First-principles data

HSE06-D3(BJ)//r2SCAN+rVV10 gives the ligand transfer F* + Al(NMe2)3 → NMe2* + AlF(NMe2)2, which hands NMe2 to the added Al atom (originally bonded to 5 F) on α-AlF$_3$(01-12) plus one AlF$_3$ unit (simulation cell with a 1.92 nm² cross-section parallel to the surface) (remark: not checked against measurements) an E(most strongly bound state found) − E(separated reactants) of -2.91 eV. r2SCAN+rVV10 predicts that the ligand transfer F* + Al(C2H5)3 → C2H5* + AlF(C2H5)2, which hands C2H5 to a top Ga atom (originally bonded to 5 F) on GaF3(01-12) at its fivefold site (2.01 nm² cell) (remark: not checked against measurements) has an E(most strongly bound state found) − E(separated reactants) of -3.46 eV and a reaction energy from the most stable bound state found to the separated products of 2.83 eV.